First-principles data

| formula | system | functional | remark | result |
|---|---|---|---|---|
| (10-10)-oriented GaN with one Ga–NH2 bond per surface Ga and one N–H bond per surface N | etch step *Ga + *NH2 + HI(g) → *Ga-I + NH3(g) (HI turning NH2 into NH3), supercell cross-section 0.99 nm² | RPBE//r²SCAN+rVV10 | not checked against measurements | E_rxn (non-interacting products minus non-interacting reactants) -0.85 eV; ΔEr for the most favorable site identified (isolated reactants → isolated products) -0.93 eV |
| amorphous In-Ga-Zn oxide (In:Ga:Zn = 3:2:1) | O atom (neighbours Ga at 1.92 Å (which has 5 O), In at 2.06 Å (5 O), In at 2.12 Å (5 O); 2.67 Å from the defect) at interstitial H (charge -1; as H on metal; nearest metals Zn at 1.7 Å, In at 1.8 Å, In at 2.6 Å, In at 3.3 Å and Ga at 3.7 Å) | r²SCAN ΔSCF | not checked against measurements; a learned potential made the glass; usually not the lowest form at this charge; without the cell's charged background, about 0.2 eV higher per unit of positive charge | O 1s core-level binding energy shift relative to the O average in the defect-free film -0.54 eV |